Zr<sub>8</sub>N<sub>3</sub>O<sub>2</sub> (C2/m), (110) surface plane, film thickness 5.5 Å by PBEsol => surface energy per unit area 2.0 J m⁻²
TaNbN<sub>2</sub> (P-6m2), (11-20) surface plane, film thickness 8.8 Å by r2SCAN => surface energy per unit area 3.3 J m⁻²
SrS<sub>3</sub> (Aea2), (100) surface plane, film thickness 10.1 Å by HISS (remark: doubtful: it includes the strain energy of another functional's geometry) => surface energy per unit area 0.3 J m⁻²
TiMo<sub>3</sub> (Cmmm), (010) surface plane, film thickness 6.7 Å by r2SCAN+SOC => surface energy per unit area 2.8 J m⁻²
Mn<sub>3</sub>Rh<sub>2</sub>Pt (P-3m1), (10-10) surface plane, film thickness 7.4 Å by PET-OMat-S (machine-learned potential) => surface energy per unit area 2.0 J m⁻²
Au4Ag3In2 (C2/m), (001) surface, 8.4 Å film by PET-MAD-S 1.6 (machine-learned potential) => surface energy per unit area 0.9 J m⁻²
Ag<sub>3</sub>Zn<sub>3</sub>Al<sub>2</sub> (C2/m), (010) surface plane, film thickness 9.1 Å by MACE-MPA-0 (machine-learned potential) => surface energy per unit area 0.7 J m⁻²
MgCdZn2Te4 (R3m), (11-20) surface, 4.4 Å film by PET-OMat-S (machine-learned potential) => surface energy per unit area 0.2 J m⁻²
Ba<sub>5</sub>Sr<sub>4</sub>Mg (P4/mmm), (101) surface plane, film thickness 12.9 Å by PBEsol => surface energy per unit area 0.5 J m⁻²
NbRu<sub>3</sub> (I4/mmm), (100) surface plane, film thickness 7.7 Å by r2SCAN => surface energy per unit area 2.9 J m⁻²
HfCu2 (P6/mmm), (10-11) surface, 11.2 Å film by MACE-MPA-0 (machine-learned potential) => surface energy per unit area 1.5 J m⁻²
ZrHgS2 (R-3m), (11-20) surface, 5.4 Å film by BLYP (remark: doubtful: it includes the strain energy of another functional's geometry) => surface energy per unit area 0.6 J m⁻²
Mg<sub>3</sub>Y<sub>2</sub>Co<sub>2</sub> (Cmmm), (100) surface plane, film thickness 9.3 Å by HSE06 (remark: doubtful: it includes the strain energy of another functional's geometry) => surface energy per unit area 1.2 J m⁻²
NaAsS<sub>2</sub> (C2/c), (001) surface plane, film thickness 13.7 Å by HSE03 (remark: doubtful: it includes the strain energy of another functional's geometry) => surface energy per unit area 0.1 J m⁻²
CsAuTeSe<sub>2</sub> (C2/c), (001) surface plane, film thickness 7.3 Å by PBEsol => surface energy per unit area 0.1 J m⁻²
Zn<sub>4</sub>Ga<sub>5</sub>Al<sub>2</sub> (C2/m), (001) surface plane, film thickness 12.1 Å by LDA (remark: doubtful: it includes the strain energy of another functional's geometry) => surface energy per unit area 1.1 J m⁻²